Computed values

hexagonal Mn3Ir (P63/mmc, hexagonal) was studied in r²SCAN, where its formation enthalpy equals -0.3 eV per atom.